Calculated properties

r2SCAN ΔSCF run on cubic Y2O3 (Ia-3), F on O's site, charge -1, atom: Y with 5 O at 2.25 to 2.35 Å and 1 F at 2.32 Å, 2.2 Å from the defect (remark: such values missed their lab check, which had only other elements) finished: yttrium 3d core-electron binding energy minus its value at the same site in the defect-free lattice = -0.52 eV, Y 3d XPS chemical shift vs. the mean of all yttrium sites in the defect-free crystal = -0.55 eV, initial-state Y 3d binding-energy shift with respect to the corresponding site in the pristine crystal = -0.09 eV, ΔEB(Y 3d) due to final-state effects (vs. the same site in the pristine host) = -0.43 eV